First-principles data

orthorhombic Sn2Si3Ge5 (space group Imm2), uniaxial strain ε = -1.5% along [010]
functional: r2SCAN meta-GGA
lattice constant a: 4.072 Å
lattice constant b: 20.04 Å
lattice constant c: 5.815 Å
density: 4.792 g/cm³
mean distance to the nearest neighbour: 2.437 Å
shortest distance from Si to its first shell of neighbours: 2.390 Å

CsCl-type RhAl
functional: DFT (PBE)
density of states within about 0.2 eV of the Fermi level: 0.287 states/eV per atom
mean Fermi velocity: 5.495 10⁵ m/s
Drude plasma energy (mean over directions): 4.855 eV
resistivity times mean free path, ρλ (mean over directions): 17.07 10⁻¹⁶ Ω m²

ScGe2InTe5 (space group P3m1)
functional: LAK
density of states at the Fermi level: 0.100 states/eV per atom

monoclinic Bi4AsO4Br (space group C2/m)
functional: SevenNet-l3i5 (machine-learned potential)
lowest optical phonon at the zone centre (negative if imaginary): 17.10 cm⁻¹

trigonal Cd3SiS (space group P3m1)
functional: DFT (PBE)
density of states within about 0.2 eV of the Fermi level: 0.404 states/eV per atom

trigonal CuSbSe2 (space group P3m1)
functional: TPSS
density of states within about 0.2 eV of the Fermi level: 0.507 states/eV per atom
mean Fermi velocity: 3.987 10⁵ m/s

tetragonal ScIn2AlN4 (space group P4mm)
functional: DFT-LDA
theoretical band gap: 0.45 eV

tetragonal CuZnCr4O8 (space group I-4m2)
functional: MACE-MPA-0 (machine-learned potential)
remark: doubtful
volume: 10.7 Å³ per atom

tetragonal Sb2S2Te (space group I4/mmm), 3 GPa
functional: revTPSS
remark: doubtful
density of states within about 0.2 eV of the Fermi level: 0.116 states/eV per atom

trigonal CdZn5S6 (space group P3m1), 1 GPa
functional: Stillinger-Weber (force field)
volume: 20.3 Å³ per atom

rhombohedral SnGe2Si2 (space group R3m), ε_biax = -3.6% in the (0001) plane
functional: GFN1-xTB (tight binding)
volume: 23.7 Å³ per atom

orthorhombic BeF2 (space group Ibam)
functional: PET-OMAD-S+D3(BJ) (machine-learned potential)
remark: without LO-TO splitting
highest zone-center phonon frequency: 1066 cm⁻¹

cubic Ag2Cu3Se4 (space group P-43m), ε_biax = +0.8% in the (001) plane
functional: DFT (PBEsol)
volume: 21.1 Å³ per atom

ZrNbN2 (space group P-6m2)
functional: DFT (PBE)
lattice constant a: 3.070 Å
lattice constant c: 5.571 Å
density: 7.746 g/cm³
mean distance to the nearest neighbour: 2.237 Å
shortest distance from Zr to its first shell of neighbours: 2.291 Å
longest distance from Zr to its first shell of neighbours: 2.291 Å

rhombohedral ZnHfO3 (space group R3c), [11-20], [0001] shear strain component = +1.5%
functional: DFT (PBEsol)
energy relative to the unstrained cell: 0.640 meV/atom
shear stress: 1.196 GPa

rutile SnO2, ε_biax = +1.6% in the (001) plane
functional: PBE+D3(BJ)
mean electron effective mass: 0.17 electron masses
lab value: unstrained SnO2 (P42/mnm): electron mass = 0.3 m_e (density-of-states)

cubic perovskite KMnF3
functional: r2SCAN meta-GGA
elastic Debye temperature: 412.0 K
lab value: Debye temperature = 408.7 K (perovskite, single crystal, 298 K, from elastic constants, from Hill average velocities, ultrasonic pulse)

orthorhombic PbSi3C4 (space group Pmm2)
functional: RPBE
hole mass (harmonic mean over directions): 0.693 m_e

B11 TiAg
functional: PET-OMAD-S (machine-learned potential)
lowest optical phonon at the zone centre (negative if imaginary): 141.6 cm⁻¹

orthorhombic Fe2PtPdNi4 (space group Pmmm), ε_biax = +2% in the (001) plane
functional: WC
density of states within about 0.2 eV of the Fermi level: 0.807 states/eV per atom
spin polarisation near the Fermi level: -61.61 %
largest spin moment on one atom: 3.028 μB

ZnP4 (space group P41212)
functional: DFT-LDA
remark: doubtful: it includes the strain energy of another functional's geometry
formation energy: -0.11 eV per atom

Heusler TaRu2Al
functional: MS2
density of states within about 0.2 eV of the Fermi level: 0.028 states/eV per atom

IrCuHg2 (space group P4/mmm)
functional: LAK
remark: doubtful: it includes the strain energy of another functional's geometry
formation energy: 0.68 eV per atom

hexagonal LaZn3Si2 (space group P6/mmm), P63/m before relaxation
functional: MACE-MPA-0 (machine-learned potential)
energy relative to the P6/mmm structure: 0.00 meV/atom

monoclinic Sc2Ga2Al3N7 (space group Cm), ε_biax = -1.2% in the (001) plane
functional: DFT (PBEsol)
volume: 9.4 Å³ per atom

C40 TaSi2
functional: MACE-MPA-0 (machine-learned potential)
formation energy: -0.49 eV per atom
lab value: formation enthalpy = -27.9 kcal/mol (298 K)

monoclinic YInSi2O7 (space group C2), uniaxial strain ε = -2% along [001]
functional: DFT (PBE)
theoretical band gap: 3.48 eV

hexagonal CoSe (space group P6_3/mmc), at the lattice parameters of TiSe
functional: revPBE
density of states within about 0.2 eV of the Fermi level: 1.873 states/eV per atom
mean Fermi velocity: 1.548 10⁵ m/s
spin polarisation near the Fermi level: -40.24 %
largest spin moment on one atom: 1.374 μB

MgInAlO4 (space group R3m)
functional: DFT (PBEsol)
density: 4.872 g/cm³
mean distance to the nearest neighbour: 1.944 Å
lattice constant a: 3.285 Å
lattice constant c: 25.17 Å
mean distance from the Mg site to its 4 nearest neighbours: 1.968 Å

Ni (space group Fm-3m)
functional: MEAM (force field)
longitudinal speed of sound in a polycrystal: 5.793 km/s
transverse speed of sound in a polycrystal: 3.087 km/s
elastic Debye temperature: 462.8 K
lab value: longitudinal speed of sound = 5.6 km/s (isotropic), transverse speed of sound = 3.15 km/s (298 K, isotropic average from elastic moduli), Debye temperature = 450 K (fcc)

CuSbCl4 (space group P2/m)
functional: r2SCAN meta-GGA
remark: doubtful: it includes the strain energy of another functional's geometry
formation energy: -0.76 eV per atom

rhombohedral KCu4As2 (space group R-3m)
functional: DFT (PBE)
volume: 18.5 Å³ per atom